DFT results

[PBEsol (partly with r²SCAN force constants) + T-matrix and Boltzmann transport] 3C-SiC (F-43m), Cl on C's site, charge +1, no free-carrier scattering, 1e20 defects/cm³ (remark: the same calculation in r2SCAN missed its lab check on dopants that give free carriers; the defect's scattering is probably a little low; may not be converged in the phonon mesh; from a small supercell, whose images affect the defect strongly): lattice thermal conductivity at room temperature with a boundary scattering length of 20 nm = 28.2 W m⁻¹ K⁻¹, lattice thermal conductivity at room temperature with a boundary scattering length of 100 nm = 59.1 W m⁻¹ K⁻¹, lattice thermal conductivity at room temperature with a boundary scattering length of 1000 nm = 103 W m⁻¹ K⁻¹
[r²SCAN + T-matrix and Boltzmann transport] wurtzite AlN (P63mc), interstitial B, charge +1, no free-carrier scattering, 1e20 defects/cm³, averaged over directions (remark: this method missed its lab check on dopants that give free carriers; the defect's scattering is probably a little low): phonon thermal conductivity at room temperature including only the defect's force-constant perturbation and not its mass = 174 W m⁻¹ K⁻¹